We ran DFT-r2SCAN on IrSbTe in P213 and found that its electron-phonon contribution to the band gap temperature coefficient at 300 K (fixed lattice) is -0.32 meV/K, its electron-phonon zero-point renormalization of the band gap (fixed lattice) is -44 meV and its vibrational correction to the static bandgap at 300 K without lattice expansion is -111 meV.